PBEsol predicts that perovskite BaTiO3 with 1 La and 1 Na both substituting for Ba per 8 formula units (lowest-energy config. found, stress = 0, SG Cm) (remark: not checked against measurements) has a minimum Γ-point optical phonon wavenumber (40-atom cell, without LO/TO splitting) of 75 cm-1 and an ω_max(Γ) (optical modes, 40-atom cell, no LO-TO splitting) of 788 cm-1.

LDA on PBEsol geometries predicts that randomly placed Ta atoms on Sc sites in Al3Sc (space group Pm-3m) (2.9 per 100 lattice sites, or 12% of the Sc sites) has an electronic density of states at the Fermi energy, N(EF) of 0.34 states/(eV atom).

ωB97X-D3(BJ) predicts that the product-complex minimum on the gas-phase potential energy surface for the protolysis Pt(CH3O)F5 + CH3OH → Pt(CH3O)2F4 + HF (spin triplet) has a scissile Pt–F bond distance of 3.67 Å, a Pt-F Mayer bond order (bond broken by the reaction) of 0.03, a scissile H–O bond distance of 2.95 Å, a H-O Mayer bond order (bond broken by the reaction) of 0.00, a r(Pt–O) for the bond made in the reaction of 1.97 Å and a Mayer bond order for the platinum–oxygen bond established in the course of the reaction of 0.68.

rev-vdW-DF2 gives Ni(dmap)2 adsorbed on Ni/Si-terminated NiSi(111) precovered with 2.6 H per nm² (1.54 nm² cell, dmap: 1-dimethylamino-2-propoxide) a nearest surface Si distance from adsorbate Ni of 2.15 Å, a shortest adsorbate-surface Ni-Ni bond length of 2.66 Å, a nearest surface Si distance from adsorbate O of 1.68 Å, a length of the longest C-C bond within the adsorbed species of 1.54 Å, a nickel–oxygen bond length in the adsorbate of 2.18 Å and a longest carbon-oxygen bond length in the adsorbate of 1.46 Å.

r²SCAN molecular dynamics predicts that a recoiling P atom in GaP (space group F-43m) (bonded to 4 Ga, 144-atom cell at 0 K, kicked along [-0.2 -1 -0.57], 29° from pointing at a bonded neighbour, on a line that passes 1.1 Å from the Ga atom 2.1 Å ahead, one trajectory after a recoil of 20.6 eV) (remark: may be off, as a trajectory didn't conserve energy well) has a PKA displacement at t = 4 fs of 0.45 Å, a PKA displacement at t = 5.04 fs of 0.56 Å, a PKA displacement at t = 8.38 fs of 0.89 Å, a PKA displacement at t = 12.45 fs of 1.20 Å, a PKA displacement at t = 17.02 fs of 1.47 Å and a PKA displacement at t = 25.97 fs of 1.99 Å.

r2SCAN predicts that Hf on Ta's site in amorphous Ta50Si20N30 (mean over sites) (remark: a learned potential made the glass) has a QB(Hf) of 1.60 e, a VB(Hf) of 13.2 Å3, a Hf magnetic moment of 0 μ_B and a separation of the hafnium atom from its closest neighbor of 2.16 Å.

HSE06 predicts that the Zr_Hf–Ba_Hf complex in monoclinic hafnium oxide (space group P2_1/c) (charge -1, spin 1/2, about C1 symmetry, nucleus: O with 3 Hf at 2.05 to 2.12 Å, 2.66 Å from the atom with the most spin) (remark: this charge is never the stable one) has a ¹⁷O HFC principal value Aii (lowest in magnitude) of -1.92 MHz, a ¹⁷O A-tensor eigenvalue of intermediate magnitude of -2.05 MHz, a largest-magnitude principal value of the ¹⁷O hyperfine tensor of -14.0 MHz and a core correction A1c to the ¹⁷O Fermi-contact hyperfine coupling of 3.15 MHz.

HSE06 ΔSCF on r²SCAN geometries gives an O atom (neighbours Zn at 1.90 Å (which has 3 O), Zn at 1.97 Å (4 O), Zn at 2.04 Å (5 O), In at 2.48 Å (5 O); 2.96 Å from the defect) at interstitial H (charge -1; as H on metal; nearest metals Zn at 1.7 Å, In at 1.9 Å, Zn at 2.2 Å, Zn at 3.3 Å and Zn at 3.3 Å) in non-crystalline In–Ga–Zn oxide with [In]:[Ga]:[Zn] = 5:1:6 (remark: not checked against measurements; a learned potential made the glass; usually not the lowest form at this charge; without the cell's charged background, about 0.2 eV higher per unit of positive charge) an O 1s XPS binding energy shift vs. the mean over O atoms in the defect-free film of -0.25 eV.